With r2SCAN on r2SCAN+rVV10 geometries, we obtain for a surface Au atom (bonded to H and 9 Au; 0.1 Å above the adsorbate-free surface's top heavy atom; one of 4 alike) beside the adsorbed product of the step H2 → H* + H* (H2 dissociates at a bond to H) on clean (111) surface of gold (at a coverage of 0.86/nm²) (remark: the real surface's full reconstruction is left out; the product may have lower forms) a Bader charge of Au (ground state) of 0.00 e, a Bader charge of Au (with the core hole, counting its charge) of 0.32 e and a range of the initial-state Au 4f7/2 shifts over the like atoms (highest less lowest) of 0.09 eV.